r2SCAN gives ruthenium-99 Mössbauer spectra of RuPd$_{7}$Pt$_{4}$ (space group P$\bar{3}$m1, no. 164) a Ru isomer shift δ (vs. Ru metal) of -0.12 mm/s, a Ru quadrupole coupling constant of 0.20 mm/s, a principal component of the electric field gradient at the ruthenium site of 2.58 ×10²¹ V/m² and a Ru quadrupolar asymmetry parameter η$_{Q}$ of 0.00.

r2SCAN+rVV10 predicts that K$_{2}$As$_{3}$ (space group Fmmm, no. 69) has a K/μ of 1.91, a longitudinal sound velocity v$_{L}$ of 3.05 km s⁻¹, a shear wave velocity of 1.69 km s⁻¹, an average speed of sound of 1.88 km s⁻¹, a T$_{D}$ of 179 K and a minimum lattice contribution to the thermal conductivity of 0.36 W m-1 K-1.